First-principles data

Q: What does GGA-PBEsol give for GdCu2Al3 (P6/mmm)?
A: The mean atomic volume is 16.4 A^3/atom.

Task: estimate the r2SCAN+SOC result for Zr2AgAuHg4 (#38).
Answer: N(E) within ~0.2 eV of E_F 0.547 states/eV per atom